DFT results

* gas-phase dissociative ionization e⁻ + WOCl4(OMe2) → WOCl4 + Me2O⁺ + 2 e⁻: r²SCAN-D4//ωB97X-D3(BJ) (remark: not checked against measurements) 0 K thermochemical threshold energy 10.13 eV
* antipolar orthorhombic (Pbca) ZrO2, clamped to the polar phase's (111) plane at +2% biaxial strain, in its own lowest orientation: HSE06 on r²SCAN+rVV10 geometries (remark: not checked against measurements) film energy relative to the polar orthorhombic phase (Pca2_1) film 6.4 meV per formula unit
* low-density SiO2 glass, one triplet O2 molecule, bottleneck aperture in one simulation box, ringed by 8 Si and 8 O atoms, centered 2.37 Å from the closest atom of the empty glass, 2.59 Å O-to-O closest contact: r²SCAN+rVV10 (remark: not checked against measurements; the glass is a bond-switching model; the search can miss sites where the gas takes an electron or reacts) overall permeation barrier along the optimal minimum-energy path (MEP) through the glass, referenced to the isolated gas species 0.26 eV, diffusion energy barrier ΔE_diff (top of the easiest pathway through the glass, with the lowest-energy site as zero) 0.55 eV, ZPE correction to the permeation barrier 0.04 eV
* gaseous GaH3(thf), name: trihydrido(tetrahydrofuran)gallium: binary-encounter-Bethe (BEB) theory on Hartree-Fock orbitals with an ωB97M-V threshold (remark: not checked against measurements) rate coefficient for ionization by electron impact (Maxwell–Boltzmann distribution, k_BT_e = 2 eV) 3.7e-16 m³/s, rate coefficient for ionization by electron impact (Maxwell–Boltzmann distribution, k_BT_e = 3 eV) 2.9e-15 m³/s, rate coefficient for ionization by electron impact (Maxwell–Boltzmann distribution, k_BT_e = 5 eV) 1.9e-14 m³/s, rate coefficient for ionization by electron impact (Maxwell–Boltzmann distribution, k_BT_e = 10 eV) 1e-13 m³/s
* gas-phase dissociative electron attachment e⁻ + ZnH(SMe) → ZnH + SMe⁻: PBE0-D3(BJ)//ωB97X-D3(BJ) (remark: not checked against measurements) 0 K thermochemical threshold energy 1.57 eV
* IGZO in P2/m, defect pair of N on the O site and a Zn-on-Ga antisite, Ga and Zn ordered in rows, charge +3, spin 1/2, on the O site with 1 Ga and 3 In at a mean 2.15 Å, about C1 symmetry, nucleus: Zn with 4 O at 1.88 to 2.07 Å, part of the defect, 2.74 Å from the atom with the most spin: PBEsol on HSE06 geometries (remark: the isotropic part lacks core polarization) isotropic part of the zinc-67 hyperfine coupling 4.34 MHz, b(⁶⁷Zn) (hyperfine convention A∥ = a + 2b) 0.77 MHz
* amorphous Ta2O5 with 4.7 OH/nm², reaction [C4H9O3P]H* + Ru(EtCp)2 → [C4H9O3P]Ru(EtCp)* + EtCpH (Ru(EtCp)2 = bis(ethylcyclopentadienyl)ruthenium) at a full inhibitor layer of butylphosphonic acid (bound by BuPO3H2 + OH* → PC4H10O3* + H2O; 4.7 per nm²), cell footprint 1.27 nm²: r²SCAN+rVV10 (remark: not checked against measurements; from a constrained structure, not a true saddle; one patch of a glass that a learned potential made; the slab has a lower form) ETS relative to the separated reactants 5.35 eV, barrier height measured from the adsorbed state 6.08 eV
* *W(CH3) + *O → *W(CH2) + *OH on W(110): rev-vdW-DF2 (remark: this method missed its lab check) activation barrier from reactants adsorbed at infinite separation 1.34 eV
* interstitial C at the Σ11 (113)[1-10] symmetric tilt grain boundary in L12 Al3Sc, lowest-energy site, one solute atom per 1.11 nm²: DFT (r2SCAN) solute-to-nearest-Al distance for the C solute 2.04 angstrom, solute-to-nearest-Sc distance for the C solute 2.20 angstrom, Bader charge on the C solute atom -3.22 e, C solute Voronoi volume 9.2 Å3
* copper in Fm-3m, migration of a substitutional Zn impurity atom into a neighboring V_Cu, migration path of 2.53 Å, initial-to-final site vector (0, 0.5, 0.5) in crystal coordinates: LAK + a wind-force scattering model (remark: the same calculation in r2SCAN missed its lab check) electron-wind parameter K = ρZ_wind for I ∥ jump vector, counted negative when the wind drives the atom along the electron flow -85 μΩ cm
* gaseous CMe4⁺, doublet, cation of: neopentane: ωB97X-D3(BJ) least positive Hirshfeld (stockholder) charge carried by any one CH3 group 0.17 e, highest sum of Hirshfeld atomic charges within one CH3 group 0.36 e, Hirshfeld partial atomic charge on the carbon without a bonded hydrogen neighbour 0.12 e, min. Hirshfeld spin on one CH3 group 0.09, highest Hirshfeld spin population on one CH3 group 0.53, Hirshfeld spin population on the C atom not bonded to H 0.21
* O vacancy in amorphous In–Ga–O with a cation ratio In:Ga of 3:1, EF at the CBM, referenced to ½O2: HSE06 (relaxed in HSE06) (remark: a learned potential made the glass; not checked against measurements; some of its traps are shallow in r2SCAN, and may ionise in a larger cell) standard deviation of the defect formation energy across sites (q = 0) 0.42 eV
* 3C-SiC in F-43m, I on C's site, charge +3, no free-carrier scattering, 1e20 defects/cm³: HSE06 (partly with r²SCAN force constants) + T-matrix and Boltzmann transport (remark: the same calculation in r2SCAN missed its lab check on dopants that give free carriers; the defect's scattering is probably a little low; from a small supercell, whose images affect the defect strongly) average phonon-defect relaxation rate 1/τ at 2 THz, force-constant change only 0.12 ns⁻¹, average phonon-defect relaxation rate 1/τ at 3 THz, force-constant change only 0.67 ns⁻¹, average phonon-defect relaxation rate 1/τ at 4 THz, force-constant change only 2.6 ns⁻¹, average phonon-defect relaxation rate 1/τ at 6 THz, force-constant change only 34 ns⁻¹, average phonon-defect relaxation rate 1/τ at 8 THz, force-constant change only 200 ns⁻¹, average phonon-defect relaxation rate 1/τ at 12 THz, force-constant change only 110 ns⁻¹
* Cl-covered Si(111), reaction SiCl2(g) + Cl* → SiCl3* (insertion in a surface bond) at a surface Si atom, 1.15 nm² cell: transition-state theory on HSE06-D3(BJ)//r²SCAN+rVV10 (remark: not checked against measurements) log k (base 10, s⁻¹) referenced to the adsorbed state, T = 800 °C 6.8, log k (base 10, s⁻¹) referenced to the adsorbed state, T = 1000 °C 7.4
* the gas-phase reaction GeEt4 → GeEt3 + Et: PBE0-D3(BJ) DH_298 (bond dissociation enthalpy) 307.9 kJ/mol, reaction entropy at 298 K and 1 bar 207 J/(mol K)
* HfCp2Cl2 adsorbed on Co(0001), with a full layer of H in fcc hollows, coverage 1.19 per nm², intact: rev-vdW-DF2 (remark: not checked against measurements) adsorption energy E_ads (negative = exothermic) -0.65 eV
* amorphous HfO2 with 6.7 OH/nm², inhibitor layer of methanesulfonic acid (bound by MeSO3H + OH* → CH3SO3* + H2O), cell footprint 1.19 nm²: rev-vdW-DF2//r²SCAN+rVV10 (remark: r2SCAN+rVV10 missed its lab check on layers' densities and losses; one patch of a glass that a learned potential made) θ_sat, until sites run out or further molecules gain over 1.2 eV less than the first 4.2 molecules per nm²
* interstitial O in amorphous Ga-Zn-O with an Ga/Zn atomic ratio of 1/2, peroxo site, q = 0 geometry: d(O–Ga) = 1.90 Å, d(O–Zn) = 2.08 Å, d(O′–Zn) = 1.92 and 1.98 Å: HISS (remark: a learned potential made the glass; not checked against measurements, and a related check on crystals missed; one site in one model) transition level (0/2−) below Ec 1.40 eV, transition level (0/2−) above Ev 2.05 eV
* amorphous phase of In-Ga-Zn-O with 10:1:1 cation stoichiometry, O atom (neighbours Zn at 1.88 Å (which has 3 O), In at 2.10 Å (5 O), In at 2.17 Å (6 O); 2.61 Å from the defect) at interstitial H (charge -1; as H on metal; nearest metals In at 1.8 Å, In at 2.0 Å, Ga at 3.2 Å, In at 3.3 Å and Zn at 3.5 Å): HSE06 on r²SCAN geometries (remark: such values missed their lab check; a learned potential made the glass; usually not the lowest form at this charge) C_Q(¹⁷O) 5.64 MHz, asymmetry ηQ of the quadrupole coupling tensor 0.29
* an isolated pair of neutral Ca and Sr atoms, lowest electronic state found, relative to the separate atoms: scalar-relativistic Hartree-Fock (remark: not checked against measurements) potential energy of interaction with the atoms 3.25 Å apart 0.728 eV, potential energy of interaction with the atoms 3.5 Å apart 0.502 eV, potential energy of interaction with the atoms 3.75 Å apart 0.302 eV, potential energy of interaction with the atoms 4 Å apart 0.130 eV
* bare β-Si3N4(0001), etch step CF4(g) → CF2 (on 1 N) + 2 F (each on 1 Si) (CF4 breaking its C-F bond), 1.50 nm² cell: transition-state theory on HSE06-D3(BJ)//r²SCAN+rVV10 (remark: not checked against measurements; the surface is metastable, as it has a lower form) log10 of the rate per empty site in s⁻¹ for gas-phase reactant at 1 Torr crossing the barrier at 25 °C -9.3, log10 of the rate per empty site in s⁻¹ for gas-phase reactant at 1 Torr crossing the barrier at 250 °C -4.1, log10 of the rate per empty site in s⁻¹ for gas-phase reactant at 1 Torr crossing the barrier at 600 °C -1.1, common logarithm of the elementary-step rate constant in s⁻¹ at 25 °C, referenced to the adsorbed state -2.2, common logarithm of the elementary-step rate constant in s⁻¹ at 250 °C, referenced to the adsorbed state 4.5, common logarithm of the elementary-step rate constant in s⁻¹ at 600 °C, referenced to the adsorbed state 8.2
* gas-phase reaction InF3(CO) → InF3 + CO: a collision-limit estimate on r²SCAN-D4//PBE0-D3(BJ) (remark: not checked against measurements) log10(k∞,max/s⁻¹) at 200 °C 11.1, log10(k∞,max/s⁻¹) at 300 °C 12.0, log10(k∞,max/s⁻¹) at 400 °C 12.7
* 2-atom W cluster on bare Ti-terminated TiN(111), most stable structure located, not reacted with the substrate: r²SCAN+rVV10 (remark: this method missed its lab check; the program warned about an electronic state; the slab's magnetism may be an artefact) cluster binding energy per atom vs. separated adatoms on the surface (positive = bound) 0.81 eV, E_(N−1) + E1 − EN (adsorbed clusters and isolated adatom) 1.63 eV, E_form per atom (vs. bulk metal) 2.13 eV, binding energy per atom relative to free atoms (positive = bound) 6.22 eV
* wet-etch step in which aqueous F⁻ breaks the Si-H bond on silicon (modeled as the cluster SiH2(SiH3)-H), microsolvated by 3 extra waters, 1 mol/L etchant, associative route: ωB97M-V/C-PCM//B3LYP-D4 (remark: this method missed its lab check) ΔGRC relative to isolated reactants (T = 25 °C) 33.8 kJ/mol, activation free energy from the separated reactants to the first transition state (Si–F bond formation) at 25 °C 54.0 kJ/mol, ΔG(separated reactants → intermediate adduct) at 25 °C 52.0 kJ/mol, ΔG(separated reactants → TS2) for Si–H bond cleavage with transfer of H at 25 °C 108.6 kJ/mol, relative Gibbs energy of the post-reaction complex (25 °C, separated reactants as zero) -22.7 kJ/mol
* gaseous Mo(N(CH3)2)3(CH3O): PBE0-D3(BJ)//ωB97X-D3(BJ) singlet–triplet gap (ET − ES) 26.0 kJ/mol
* wurtzite gallium nitride in P6_3mc, Tc on the Ga site, net magnetization 2 μB (q = +2), 1 μB (q = +1): hybrid DFT (HSE06) (remark: such energies were too low in their lab check) Eem^vert (e⁻ capture, initial q = +2) 1.18 eV, vertical photoionization energy for electron emission from charge state +1 2.24 eV, vertical emission energy for radiative capture of a hole by the defect in charge state +1 0.97 eV, vertical optical ionization energy, hole to the valence band, initial charge state +2 2.03 eV
* SiH2F on Ru(0001): RPBE//rev-vdW-DF2 (remark: the same calculation in rev-vdW-DF2 missed its lab check; some starts fell apart, so it may be short-lived) formation energy (gas-phase references: HF, SiH4, H2) -2.84 eV
* InCu4Y in F-43m, r2SCAN lattice parameters and atomic positions: LAK + Boltzmann transport with a constant relaxation time (remark: the same calculation in r2SCAN missed its lab check on Hall coefficients for a constant mean free path; its Fermi surface is small, so slight doping could change this greatly) ordinary Hall coefficient for ωcτ ≪ 1 at 295 K (RH < 0 for electrons) -659 ×10⁻¹⁰ m³/C
* adsorbed cyclic CH(SiCl)CHCHCHCH on the CoSi2(110) surface exposing both Co and Si: rev-vdW-DF2 sum of net atomic Bader charges over the adsorbate -1.06 e, work function change upon adsorption at one adsorbate per 1.21 nm² -0.42 eV, highest unscaled harmonic adsorbate frequency ω_max 3088 cm⁻¹
* rutile germanium dioxide in P4_2/mnm, defect pair of N on the O site and the H interstitial, charge +1, spin 1/2, about Cs symmetry, nucleus: Ge with 5 O at 1.82 to 2.05 Å and 1 N at 1.90 Å, 1.9 Å from the atom with the most spin, mean of 2 alike: r²SCAN on HSE06 geometries CQ(⁷³Ge) 39.3 MHz, net spin within the atom's Voronoi cell -0.009 electrons
* amorphous phase of In-Ga-Zn-O with 2:1:1 cation stoichiometry, O atom (bonded to 3 In; 3.48 Å from the defect) at interstitial H (charge -1; as a hydroxyl; nearest metals Zn at 2.5 Å, Zn at 2.6 Å, In at 2.6 Å, In at 2.8 Å and Ga at 2.8 Å): LAK on r²SCAN geometries (remark: such values missed their lab check; a learned potential made the glass; metals trap two of the electrons, and in HSE06 such forms are almost never as stable as charge +1; includes a lasting rearrangement of the glass) C_Q(¹⁷O) 4.61 MHz
* Mo(CH2CHCH2)3(CH2CHCH) on Mo(110): rev-vdW-DF2 sum of net atomic Bader charges over the adsorbate -3.37 e, work function change upon adsorption at one adsorbate per 1.75 nm² -0.93 eV, highest unscaled harmonic adsorbate frequency ω_max 3062 cm⁻¹